DFT results

formula	space group	functional	remark	structural energy difference relative to the Fm-3m form [meV atom⁻¹]
Sr2AuP	R3m	DFT-LDA	doubtful: it includes the strain energy of another functional's geometry	115.6